Calculated properties

formula & system & functional & remark & ¹¹⁵In quadrupolar coupling constant C_Q [MHz] \\
\hline
amorphous InGaZnO_x (In/Ga/Zn molar ratio 2/3/1) & In atom (bonded to 6 O at 2.11 to 2.39 Å), defect-free, quenched sample 8 & LAK on r2SCAN geometries & such values missed their lab check, which had only other elements; a learned potential made the glass; the sign means little, as η is near 1 & -143 \\